Crystal, Space group, System, Theory, Remark, Result
amorphous In-Ga-Zn oxide (In:Ga:Zn = 5:1:6), -, "O atom (bonded to 4 Zn; 3.30 Å from the defect) at interstitial H (charge +1; as a hydroxyl; nearest metals Zn at 2.6 Å, Ga at 2.7 Å, Zn at 2.8 Å, Zn at 2.8 Å and In at 2.9 Å)", r2SCAN, such values missed their lab check; a learned potential made the glass, ¹⁷O C_Q -1.14 MHz; electric field gradient asymmetry parameter 0.21
interstitial F in amorphous In-Zn oxide (In:Zn = 2:1), -, "at a site where it rests at charge -1 as a fluoride ion, with F bonded to Zn at 2.05 Å, In at 2.25 Å, Zn at 2.34 Å, Fermi level at the conduction band minimum, against ½F2", r2SCAN, a learned potential made the glass; not checked against measurements; one site in one model, "E_form, charge state -1 -2.93 eV"
Nb5P3, Pnma, -, rev-vdW-DF2, -, maximum phonon frequency without LO-TO splitting 446 cm⁻¹; zero-point vibrational energy (ZPVE) 0.044 eV per atom; lattice vibrational entropy at T = 298 K per mol of formula units 204.9 J/(mol K)
formation of CoH(OH)(CO)2(NO) from Co(CO)2(NO) and H2O by gas-phase oxidative addition, -, -, ωB97M-V//ωB97X-D3(BJ), this method missed its lab check on activation energies; spin-contaminated, "ΔH‡ (298 K, singlet path, vs. separated reactants) 141.4 kJ mol⁻¹"
amorphous Al2O3 with 7.2 OH/nm², -, "bis(cyclopentadienyl)dihydridomolybdenum adsorbed on a full inhibitor layer of acetic acid (bound by AcOH + OH* → C2H3O2* + H2O; 5.4 per nm²), 1.11 nm² cell, gas at 10 Pa", transition-state theory on optB88-vdW//r2SCAN+rVV10, not checked against measurements; one patch of a glass that a learned potential made; the reference layer relaxed to a lower form; the slab has a lower form; with estimated vibrations, "log10 of the equilibrium site occupancy (fraction of sites) by the intact molecule at 250 °C, neglecting reactions -6.4"
hydroxylated α-cristobalite SiO2(101) with 4.9 single silanols per nm², -, "etch step (*O)3Si(OH) + HF(g) + HF(g) → (*O)3SiF + HF(g) + H2O(g) (HF replacing OH, with a second HF as the proton's relay), 1.63 nm² cell", ωB97M-V//r2SCAN+rVV10 with a CCSD(T) cluster correction, r2SCAN+rVV10 missed its lab check on barriers, "E(TS) − E(adsorbed state) 0.96 eV; transition state energy with respect to the separated reactants 0.00 eV; Ea,rev (from the adsorbed products) 1.53 eV; overall activation barrier including product desorption (maximum energy increase from any state to a subsequent one) 1.20 eV"
Mo, Im-3m, "under a constant hydrostatic tension of 2 GPa, in shear on (112) along [-1-11], other stresses relaxed, stress and strain counted from the hydrostatic state", r2SCAN, -, true shear stress at a shear strain of 17.5% 16.2 GPa; true shear stress at a shear strain of 19.2% 16.0 GPa; true shear stress at a shear strain of 21% 15.2 GPa
the reaction SiI3OC(CH3)(CHC(CH3)(O))* → SiI2OC(CH3)(CHC(CH3)(O))* + I* on Co/Si-terminated CoSi(100), -, -, harmonic transition-state theory on r2SCAN+rVV10//rev-vdW-DF2, the same calculation in rev-vdW-DF2 missed its lab check on barriers; the slab's lower magnetic state isn't used, log10 of the probability of reaction per surface impingement from the gas at 300 °C 0.0
C6H6 adlayer/β-Mo2N(001) (Mo/N-terminated), -, 1.08 nm² cell, optB88-vdW//rev-vdW-DF2, "not checked against measurements; a forced packing, past saturation", "mean adsorption energy (per adsorbate, negative for favorable adsorption) at a surface density of 4.6 nm⁻² 0.17 eV"
gas-phase dissociative ionization e⁻ + YMe2(OH) → YMe(OH) + CH3⁺ + 2 e⁻, -, -, B2GP-PLYP-D3(BJ)//ωB97X-D3(BJ), not checked against measurements, thermochemical reaction threshold ΔE(0 K) 12.45 eV
oxygen-vacancy–nitrogen complex near the interface of an amorphous Al2O3 film on amorphous InGaZnO4, -, 2.4 Å into the amorphous InGaZnO4 from interface 1, HSE06, one site in one model; not checked against measurements, "dissociation energy for release of a free N atom, defect charge q = 0 in both initial and final states 4.08 eV"
Ru, P63/mmc, "(10-15)-oriented surface, outer planes as cut: Ru/Ru/Ru/Ru at depths of 0.0/0.7/0.8/1.5 Å", rev-vdW-DF2, not checked against measurements, E_surf 3.35 J m-2